First-principles data

YAgSi in #186 by PET-OMAD-S (machine-learned potential) -> volume 19.7 Å³ per atom
Ga2PSb in #160, -2.4% [0001] uniaxial strain by r²SCAN -> mean transverse strain 0.489 %
Lu2HfN3 in #164, in the Y2HfN3 lattice by mTASK -> density of states within about 0.2 eV of the Fermi level 0.151 states/eV per atom
Hg4TeS3 in #215 by SOGGA11 -> volume 31.1 Å³ per atom
Ti2MoB2 in #127 by r2SCAN+SOC -> density of states within about 0.2 eV of the Fermi level 0.466 states/eV per atom
MgWRh2 in #123, (100)-plane biaxial strain: +3% by r²SCAN -> lattice constant c 7.363 Å, density 11.17 g/cm³, mean distance to the nearest neighbour 2.725 Å, shortest distance from W to its first shell of neighbours 2.697 Å, longest distance from W to its first shell of neighbours 2.960 Å, strain normal to the (100) plane -1.769 %
RuRhZnSn in #216 by HSEsol -> volume 14.4 Å³ per atom
BaSnS3 in #167 by HSE06 -> lowest optical phonon at the zone centre (negative if imaginary) -26.44 cm⁻¹
HgZn3TeS3 in #8 by HSE06 -> volume 23.5 Å³ per atom
Al2SSe2 in #44 by r²SCAN -> hole mass (harmonic mean over directions) 1.251 m_e
Sc2Mn2CoNi3 in #69 by r²SCAN -> density 6.533 g/cm³, mean distance to the nearest neighbour 2.618 Å, lattice constant a 6.302 Å, lattice constant b 8.364 Å, lattice constant c 8.386 Å, mean distance from the Co site to its 12 nearest neighbours 2.734 Å
BaIn2O4 in #141, in the BaAu2O4 lattice by r²SCAN -> lowest optical phonon at the zone centre (negative if imaginary) 89.50 cm⁻¹, mean electronic relative permittivity 4.029, long-wavelength refractive index (mean over directions) 2.007, birefringence (extraordinary less ordinary index) 0.038